compound, space group, case, method, remark, theoretical bandgap [eV], experiment
Cs2RuZnC6N6, Fm-3m, -, DFT-r2SCAN, -, 4.92, -
ordered Sn0.25Si0.75, Imm2, -1.6% uniaxial deformation along [001], DFT-HSE06, -, 0.59, -
SrGa4O7, C2/c, -, r2SCAN+D4, -, 3.21, -
lutetium vanadate (LuVO4), Cmcm, -, optB86b-vdW, -, 3.23, LuVO4 (I41/amd): band gap = 3.8 eV (single crystal)
ordered Ga0.25Al0.75Sb, P-43m, -, DFT-HSE06, -, 1.08, -
ordered ZnSe0.25S0.5Te0.25, Pmm2, -, DFT-HSE06, -, 2.33, -
AgInGeSe4, I-4, "[001] axis strained by +1.5%, remaining dimensions unchanged", DD-r2SCANH, -, 2.11, unstrained AgInGeSe4 (tetragonal): band gap = 1.58 eV
AsH, Cm, -, PBEsol+D3, doubtful: it relaxed to a cell whose proportions differ from the given one's by over 8%, 0.00, -
TaSi3C4, P3m1, -, optB88-vdW, -, 0.00, -
CuAl2AsSe2, I-4m2, -, evGW0@r2SCAN, -, 1.59, -
Sb2Se2Te, R3m, -2% uniaxial deformation along [0001], r2SCAN+D3(BJ), -, 0.44, -
MgIn2SnAs4, I-42m, +1.5% (001) biaxial strain, DFT-HSE06, -, 0.69, -